Simulation summary

MS0 predicts that TaNb₃Ni₈Cu₄ (space group Fmm2) (pressure: 2.5 GPa) has a density of states within about 0.4 eV of the Fermi energy of 0.548 states/eV per atom.